Computed values

Within r²SCAN-D4//ωB97X-D3(BJ), gaseous Fe(C2H4)(CO)3 (name: tricarbonyl(ethylene)iron) (remark: a ground state's spin is unsure) is found to have an electronic energy of the singlet relative to the triplet of 0.08 eV.
Within B3LYP-D4/C-PCM, the first intermediate in the aqueous oxidation of the Ge-Si bond of Ge(SiH3)F2-SiH3 (a cluster model of SiGe) by peracetic acid (3 further explicit waters, etchant at 1 mol/L, multistep oxidation; at this point: with the bond whole) is found to have a Ge-Si distance (bond to the leaving group) of 2.949 Å.
the reaction [Ce(H2O)8]³⁺ + SO4²⁻ ⇌ [Ce(SO4)(H2O)7]⁺ + H2O in aqueous solution (ligand, in any protonation state: sulfate) was studied in r²SCAN-D4/SMD//B3LYP-D4 with no outer waters (remark: the same calculation in ωB97M-V/SMD missed its lab check; the method's mean absolute error on like measurements is 8.8 log units; Ce's f orbital was held fixed, which can move it by several kJ/mol), where its log10 of the binding constant at 25 °C equals 12.1.
the Σ3 (77-8)/(-1-14)[1-10] asymmetric tilt grain boundary in bcc Mo was studied in DFT (PBEsol) (remark: not checked against measurements), where its work of separation equals 5.90 J/m².
P at the coincidence interface of Mo(001) with TiN(001) (one solute atom per 0.79 nm², matched at 8:9 surface cells, rotated by 45°, TiN strained by -0.7% and -0.7%) was studied in r2SCAN meta-GGA (remark: not checked against measurements; an idealized interface, with no sites tried inside the TiN), where its segregation energy from a substitutional site in bulk Mo (negative if bound) (most stable site) equals -2.61 eV.
The nitrogen–fluorine complex (N_O–F_O) in baddeleyite-type HfO2 (charge -1, spin 1/2, on the O site with 4 Hf at a mean 2.20 Å and the O site with 3 Hf at a mean 2.08 Å, about C1 symmetry, nucleus: F with 3 Hf at 2.17 to 2.29 Å, part of the defect, 2.17 Å from the atom with the most spin) was studied in r²SCAN on HSE06 geometries (remark: in a test radical the isotropic part was over 25% off the all-electron value), where its isotropic ¹⁹F hyperfine coupling a equals 20.3 MHz and its axial ¹⁹F hyperfine coupling b (A∥ = a + 2b) equals 6.35 MHz.
SiH4* + Br* → SiH3* + HBr* on Si-terminated C54-TiSi2(111) was studied in harmonic transition-state theory on optB88-vdW//rev-vdW-DF2 (remark: the same calculation in rev-vdW-DF2 missed its lab check on barriers), where its log10 of the backward rate constant in s⁻¹ (300 °C, per site at unit coverages) equals 10.2.
[RuO3(OH)(H2O)]⁻(aq) (trigonal bipyramidal, triplet) was studied in B3LYP-D4/C-PCM with no outer waters, where its bond length from Ru to oxo equals 1.746 Å, its bond length from Ru to hydroxide equals 1.966 Å and its bond length from Ru to water equals 2.252 Å.